wurtzite BN (+1% uniaxial strain along [0001]) was studied in DFT (PBEsol), where its ΔE vs. the undeformed cell equals 1.769 meV atom⁻¹ and its uniaxial stress σ (positive in tension) equals 10.09 GPa.

Within SevenNet-0 (machine-learned potential), MgCdAl4O8 (F-43m) (+3% biaxial strain in the (001) plane, other dimensions held) is found to have a ΔE vs. the undeformed cell of 20.31 meV atom⁻¹ and a mean in-plane normal stress in the tension-positive convention of 9.960 GPa.

HfMoO5 (C2/m, #12) (-0.8% uniaxial strain along [100]) was studied in DFT (PBE), where its ΔE vs. the undeformed cell equals 0.520 meV atom⁻¹ and its uniaxial stress σ (positive in tension) equals -1.319 GPa.

Ba2BiTaO6 (R-3, #148) (+2% biaxial strain in the (0001) plane) was studied in DFT (PBEsol), where its ΔE vs. the undeformed cell equals 8.695 meV atom⁻¹ and its mean in-plane normal stress in the tension-positive convention equals 4.607 GPa.

Sr2Hf2SiCl5 (Immm, #71) (+1% biaxial strain in the (010) plane) was studied in MACE-MPA-0 (machine-learned potential), where its ΔE vs. the undeformed cell equals 1.170 meV atom⁻¹ and its mean in-plane normal stress in the tension-positive convention equals 0.752 GPa.

CuInSn2P4 (I-4, #82) (+2.4% uniaxial strain along [001], other dimensions held) was studied in PET-MAD-S 1.6 (machine-learned potential), where its ΔE vs. the undeformed cell equals 4.048 meV atom⁻¹ and its uniaxial stress σ (positive in tension) equals 2.285 GPa.

ordered KTa0.5Nb0.5O3 (Pm, #6) (-4.5% biaxial strain in the (001) plane) was studied in PET-MAD-S 1.6+D3(BJ) (machine-learned potential), where its ΔE vs. the undeformed cell equals 44.88 meV atom⁻¹ and its mean in-plane normal stress in the tension-positive convention equals -9.537 GPa.

Within DFT (PBEsol), ordered SnS0.4Se0.4Te0.2 (Imm2, #44) (+1.5% biaxial strain in the (010) plane, other dimensions held) is found to have a ΔE vs. the undeformed cell of 4.206 meV atom⁻¹ and a mean in-plane normal stress in the tension-positive convention of 1.650 GPa.

Ag2Cu2Al (R3m, #160) (-0.8% biaxial strain in the (0001) plane) was studied in EAM (force field), where its ΔE vs. the undeformed cell equals 1.141 meV atom⁻¹ and its mean in-plane normal stress in the tension-positive convention equals -1.524 GPa.

Within MACE-MPA-0+D3(BJ) (machine-learned potential), ordered WS0.5SeTe0.5 (Cm, #8) (+3.6% shear strain between [001] and [010]) is found to have a ΔE vs. the undeformed cell of 5.773 meV atom⁻¹ and a stress in shear of 2.428 GPa.

ordered Hf0.25Zr0.75O2 (I-42m, #121) (+1.6% biaxial strain in the (110) plane, other dimensions held) was studied in PET-OMAD-S (machine-learned potential), where its ΔE vs. the undeformed cell equals 6.632 meV atom⁻¹ and its mean in-plane normal stress in the tension-positive convention equals 5.656 GPa.

Mg2Zn5O7 (R3m, #160) (+0.5% biaxial strain in the (10-10) plane) was studied in DFT (r2SCAN), where its ΔE vs. the undeformed cell equals 0.331 meV atom⁻¹ and its mean in-plane normal stress in the tension-positive convention equals 0.984 GPa.

Within SevenNet-0 (machine-learned potential), CrNi3Tl2Se4 (P-4m2, #115) (+1% uniaxial strain along [001], other dimensions held) (remark: doubtful: it relaxed to a cell whose proportions differ from the given one's by over 8%) is found to have a ΔE vs. the undeformed cell of 0.244 meV atom⁻¹ and a uniaxial stress σ (positive in tension) of 0.369 GPa.

O1-NiO2 (P-3m1, #164) (+1.5% biaxial strain in the (0001) plane) was studied in PET-OMAD-S+D3(BJ) (machine-learned potential), where its ΔE vs. the undeformed cell equals 5.118 meV atom⁻¹ and its mean in-plane normal stress in the tension-positive convention equals 5.759 GPa.

Within DFT (PBEsol), α-LiH2N (I-4) (+2.25% shear strain between [001] and [110]) is found to have a ΔE vs. the undeformed cell of 0.170 meV atom⁻¹ and a stress in shear of 0.326 GPa.

Within PET-OMat-S (machine-learned potential), zinc-blende InP (+2% biaxial strain in the (001) plane) is found to have a ΔE vs. the undeformed cell of 5.126 meV atom⁻¹ and a mean in-plane normal stress in the tension-positive convention of 1.554 GPa.

ordered W0.75Mo0.25S2 (P-6m2, #187) (-0.75% biaxial strain in the (0001) plane) was studied in GFN1-xTB (tight binding), where its ΔE vs. the undeformed cell equals 1.371 meV atom⁻¹ and its mean in-plane normal stress in the tension-positive convention equals -1.745 GPa.

WMoO6 (Pmm2) (+2% biaxial strain in the (010) plane) was studied in PET-OMat-S (machine-learned potential), where its ΔE vs. the undeformed cell equals 12.48 meV atom⁻¹ and its mean in-plane normal stress in the tension-positive convention equals 6.536 GPa.

Sr2RuSnO6 (C2/m) (+3% uniaxial strain along [001], other dimensions held) was studied in SevenNet-l3i5 (machine-learned potential), where its ΔE vs. the undeformed cell equals 9.730 meV atom⁻¹ and its uniaxial stress σ (positive in tension) equals 7.667 GPa.

Pb2ZrTiO6 (P4mm) (-3% biaxial strain in the (001) plane) was studied in SevenNet-l3i5+D3(BJ) (machine-learned potential), where its ΔE vs. the undeformed cell equals 10.17 meV atom⁻¹ and its mean in-plane normal stress in the tension-positive convention equals -3.510 GPa.

Within PET-OMat-S (machine-learned potential), ordered Hf0.25Ti0.25Zr0.5O2 (I-42m, #121) (+1.5% biaxial strain in the (110) plane, other dimensions held) is found to have a ΔE vs. the undeformed cell of 5.615 meV atom⁻¹ and a mean in-plane normal stress in the tension-positive convention of 5.101 GPa.

stishovite (SiO2) (P42/mnm) (-3.6% uniaxial strain along [110]) was studied in non-SCC DFTB (tight binding), where its ΔE vs. the undeformed cell equals 21.65 meV atom⁻¹ and its uniaxial stress σ (positive in tension) equals -26.94 GPa.

ordered SrHf0.5Ti0.5O3 (Fm-3m, #225) (+2.4% biaxial strain in the (001) plane) was studied in PET-MAD-S 1.6 (machine-learned potential), where its ΔE vs. the undeformed cell equals 16.50 meV atom⁻¹ and its mean in-plane normal stress in the tension-positive convention equals 8.151 GPa.

Within PET-OMat-S (machine-learned potential), ordered Hf0.25Ti0.75O2 (Immm, #71) (+2.25% biaxial strain in the (001) plane) is found to have a ΔE vs. the undeformed cell of 19.20 meV atom⁻¹ and a mean in-plane normal stress in the tension-positive convention of 11.65 GPa.